DFT results

With r2SCAN on HSE06 geometries, we obtain for nitrogen in an interstitial position (N_i) in m-ZrO2 (charge 0, spin 1/2, about C1 symmetry, nucleus: Zr with 7 O at 2.05 to 2.35 Å and 1 N at 2.74 Å, 2.74 Å from the atom with the most spin) (remark: this charge is never the stable one; the isotropic part is numerically unsure by about 3 MHz; the isotropic part lacks core polarization; in a test radical the isotropic part was over 25% off the all-electron value) a ⁹¹Zr isotropic hyperfine coupling constant of 6.08 MHz.

With ωB97M-V/C-PCM//B3LYP-D4, we obtain for Ge–O scission in GeH3-OH by HF(aq) (extra explicit waters: 3, etchant: 1 M, mechanism: associative) (remark: this method missed its lab check; no saddle was found, so a constrained structure stands in for it) a G(TS3, Ge-O breaking) − ΣG(isolated reactants) at 25 °C of 14.4 kJ/mol.

With rev-vdW-DF2//r2SCAN+rVV10, we obtain for isopropanol adsorbed on methylated a-SiO2 (SiOCH model) with 2.8 Si-CH3 and 1.4 OH per nm² (lateral cell area: 1.45 nm²) (remark: not checked against measurements; one patch of a glass that a learned potential made; the slab may have a lower form) an adsorption energy of the intact molecule, negative when bound of -0.79 eV.

Calculations on an As atom (bonded to 2 Ga at 2.46 Å and 1 In at 2.67 Å; 2.5 Å from the defect's centre; 0.5 Å into the In0.5Ga0.5As from the interface) at a Ga dangling bond (backed by three As) (charge +1; 1.3 Å into the In0.5Ga0.5As from the interface) in a stack of Al2O3 on (110)-oriented In0.5Ga0.5As with r2SCAN ΔSCF on HSE06 geometries (remark: atoms' shifts narrowly missed their lab check; one small model of the interface; the alloy is an ordered stand-in) yield an As 3d CLS vs. the mean BE in the defect-free In0.5Ga0.5As interior of 0.25 eV.